Benchmark for Sr2Al2SiO7 (P-421m)

### Band gap
| source | value | notes |
|---|---|---|
| PBE0 | 6.74 eV | calculated |
| hybrid DFT (HSE06) | 6.00 eV | calculated |
| DFT (r2SCAN) | 4.97 eV | calculated |
| r²SCAN+rVV10 | 4.93 eV | calculated |
| expt. | 5.72 eV | optical gap, tetragonal, powder, host absorption edge, undoped, diffuse reflectance |

### Formation energy
| source | value | notes |
|---|---|---|
| r²SCAN+rVV10 | -3.344 eV/atom | calculated |
| DFT (r2SCAN) | -3.299 eV/atom | calculated |
| expt. | -941.83 kcal/mol, or -3.4035 eV/atom | formation enthalpy, 298 K |